Computed values

* magnesium cyanamide (MgCN2) [I-42d]: DFT (r2SCAN) lowest optical phonon frequency at Γ (imaginary shown as negative) 83.33 1/cm
* Ag3BiS2Te2 [C2]: DFT (r2SCAN) N(E) within ~0.2 eV of E_F 0.531 states/eV per atom
* PdPt2Bi2 [R-3m]: DFT (PBEsol) bulk modulus 128 GPa
* Rh3AgGa2 [P2/m]: DFT (LDA) N(E) within ~0.2 eV of E_F 0.554 states/eV per atom
* PdCo8 [I4/mmm]: hybrid DFT (HSE06) (remark: doubtful: the cell isn't fully relaxed) computed E_g 0.00 eV
* calcium indate (CaIn2O4) [Fd-3m], under biaxial strain of -3.6% in the (001) plane, other dimensions fixed: DFT (PBEsol) lowest optical phonon frequency at Γ (imaginary shown as negative) 76.18 1/cm
* NiZnAl [Imma]: hybrid DFT (HSE06) formation energy from the elements -0.34 eV/atom
* CsBrF2 [C2/m]: hybrid DFT (HSE06) mean atomic volume 32.4 Å³/atom